Computed values

We ran DFT-r2SCAN on the (112) surface of BaSr2Au8Sn3 [C2/m] and found that its COOH adsorption energy (r2SCAN) is -1.55 eV, its HCOO adsorption energy (r2SCAN) is -2.62 eV and its r²SCAN relative adsorption energy ΔΔE_ads(COOH − HCOO) is 1.073 eV.